crystal & symmetry & case & method & remark & result \\
\hline
MgZn2S3 & P3m1 & - & PET-OMAD-S (machine-learned potential) & - & elastic constant C44 20.52 GPa; Poisson's ratio (Hill average) 0.331; longitudinal speed of sound in a polycrystal 5.464 km/s; transverse speed of sound in a polycrystal 2.748 km/s; elastic Debye temperature 336.5 K \\
Al$_{2}$Na$_{2}$S$_{3}$Te & C2 & - & vdW-DF3-opt2 & doubtful & hole mass (harmonic mean over directions) 1.508 m_e \\
BN & Fmm2 & - & rev-vdW-DF2 & - & lowest optical phonon at the zone centre (negative if imaginary) 744.5 cm⁻¹ \\
InCu$_{2}$W & P4/mmm & on the lattice of WIr2In & OFR2 & - & density of states within about 0.2 eV of the Fermi level 0.406 states/eV per atom; mean Fermi velocity 5.447 10⁵ m/s \\
ScSiTe$_{3}$ & P$\bar{3}$1m & - & rVV10 & - & elastic constant C13 12.76 GPa; elastic constant C33 33.50 GPa; elastic constant C44 10.34 GPa; Poisson's ratio (Hill average) 0.252 \\
ZrHfSe$_{2}$Te$_{2}$ & Cm & -3% biaxial strain in the (100) plane & HSE06+D3(BJ) & - & density of states within about 0.2 eV of the Fermi level 0.160 states/eV per atom; energy relative to the unstrained cell 15.51 meV/atom; mean in-plane stress, positive in tension -3.431 GPa \\
Cd$_{2}$Mg$_{2}$STe$_{3}$ & Cm & -3.6% biaxial strain in the (001) plane, other dimensions held & HSE06 & - & calculated smallest direct gap 2.161 eV \\
Ba2SrCl6 & P-62m & +3% shear strain between [1-100] and [0001] & PBEsol & - & lowest optical phonon at the zone centre (negative if imaginary) 54.81 cm⁻¹; mean electronic relative permittivity 3.432; long-wavelength refractive index (mean over directions) 1.853 \\
Zn$_{2}$Ti & P$\bar{6}$2m & on the lattice of ScZn2 & r²SCAN & - & mean distance to the nearest neighbour 2.658 Å; mean distance from the Ti site to its 11 nearest neighbours 2.921 Å \\
ZnCd$_{2}$Se$_{2}$Te & I$\bar{4}$m2 & - & r²SCAN+SOC & - & volume 28.6 Å³ per atom \\
PtZrSe$_{3}$Te & P3m1 & - & r²SCAN+D3(BJ) & without LO-TO splitting & highest zone-center phonon frequency 255 cm⁻¹ \\
SrCaMgAsP & Cmc21 & - & r²SCAN & - & elastic Debye temperature 352.0 K \\
In$_{3}$RhZr$_{3}$Ge$_{2}$ & P$\bar{6}$2m & - & PET-MAD-S 1.6 (machine-learned potential) & without LO-TO splitting & highest zone-center phonon frequency 236 cm⁻¹ \\
SnS & P3m1 & -0.75% biaxial strain in the (0001) plane & LDA & doubtful: it relaxed to a cell whose proportions differ from the given one's by over 8% & energy relative to the unstrained cell 0.642 meV/atom; mean in-plane stress, positive in tension -0.583 GPa \\
Cs$_2$ZnCl$_2$Br$_2$ & I4/mmm, No. 139 & - & PET-OMAD-S (machine-learned potential) & without LO-TO splitting & highest zone-center phonon frequency 181 cm⁻¹ \\
PtSn$_{2}$S$_{3}$Se$_{3}$ & P3m1 & - & PBEsol & doubtful: it includes the strain energy of another functional's geometry & formation energy -0.38 eV per atom \\